Calculated properties

Mo(110) clean surface, reaction C5H5* + H* → CpH (ligand's removal by adsorbed hydrogen; following CpH → C5H5* + H*), 1.12 nm² cell / r²SCAN+rVV10 (remark: not checked against measurements) / ΔE to the non-interacting products (reaction energy) 3.57 eV / reaction energy to the adsorbed products, before desorption 0.80 eV / energy required to desorb the gaseous product 2.77 eV
bare W(110) surface, reaction MoCp2H2 → MoH(C5H5)2* + H* (MoCp2H2 = bis(cyclopentadienyl)dihydridomolybdenum) at a full inhibitor layer of aniline (bound by aniline → C6H6N* + ½ H2; 2.0 per nm²), less one molecule per cell,, 1.48 nm² cell / rev-vdW-DF2//r²SCAN+rVV10 (remark: not checked against measurements) / reaction energy from the separated reactants to the adsorbed products -4.19 eV
the reaction SiH(CH3)2* → SiHCH3* + CH3* on Ru(0001) / r²SCAN+rVV10//rev-vdW-DF2 (remark: not checked against measurements; a bond is so stretched that an adsorbate may be little more than its pieces) / ΔE of reaction with adsorbates at infinite separation -0.53 eV
surface reaction CHCHCHCCCHO* + O* ⟶ CCHCHCCCHO* + OH* on the Ir(211) slab / r²SCAN+rVV10//rev-vdW-DF2 (remark: not checked against measurements) / ΔE of reaction with adsorbates at infinite separation -0.18 eV
amorphous SiO2 with 4.1×10¹⁴ OH/cm², reaction O-H* + O-InMe2* → (O)2InMe* + CH4 (later ligand exchange; following O-H* + InMe3 → O-InMe2* + CH4; the grafted In is bonded to one O of the surface), 1.45 nm² cell / ωB97M-V//r²SCAN+rVV10 with a CCSD(T) cluster correction (remark: not checked against measurements; one patch of a glass that a learned potential made) / ΔE to the non-interacting products (reaction energy) -0.15 eV / reaction energy to the adsorbed products, before desorption -0.02 eV
surface reaction CH2C(CH)O* + O* ⟶ CH2C(C)O* + OH* on the Rh(111) slab / RPBE//rev-vdW-DF2 (remark: not checked against measurements) / ΔE of reaction with adsorbates at infinite separation 0.26 eV
Ta(NH3)F3* → Ta(NH3)F2* + F* on the N-terminated ε-TaN(10-11) surface / r²SCAN+rVV10//rev-vdW-DF2 (remark: this method puts whole depositions too far uphill) / ΔE of reaction with adsorbates at infinite separation -0.69 eV
the reaction cyclo[CH(SiH3)CHCHCHCH]* → (Cp)* + SiH3* on Si-terminated C54-TiSi2(111) / r²SCAN+rVV10//rev-vdW-DF2 (remark: not checked against measurements; the surface itself rearranges) / ΔE of reaction with adsorbates at infinite separation -0.48 eV